{"compound": "trigonal CdZn3S2Se2", "space_group": "P3m1", "method": "PET-OMat-S+D3(BJ) (machine-learned potential)", "shear modulus (Hill average) [GPa]": 25.02, "Young's modulus (Hill average) [GPa]": 66.45, "elastic constant C11 [GPa]": 98.01, "elastic constant C12 [GPa]": 49.99, "elastic constant C13 [GPa]": 40.52, "elastic constant C33 [GPa]": 121.5}
{"compound": "monoclinic In2SiGeO7", "space_group": "Cm", "method": "SevenNet-l3i5+D3(BJ) (machine-learned potential)", "shear modulus (Hill average) [GPa]": 50.45, "Young's modulus (Hill average) [GPa]": 133.9, "highest zone-centre vibration of the computed cell [cm⁻¹]": 1043, "energy of mixing from In2Ge2O7 and In2Si2O7 in the C2/m structure [meV/atom]": 3.19, "Poisson's ratio (Hill average)": 0.327, "longitudinal speed of sound in a polycrystal [km/s]": 6.107}